Calculated properties

PdAsP in C2, No. 5; r2SCAN+rVV10 (remark: without LO-TO splitting); maximum zone-center phonon frequency (no LO-TO splitting) 431 cm⁻¹